formula	space group	method	formation energy [eV atom⁻¹]
Cu5AuSn2	#38	DFT-r2SCAN	0.03
MgZn4CdO6	Cm	DFT-PBEsol	-1.61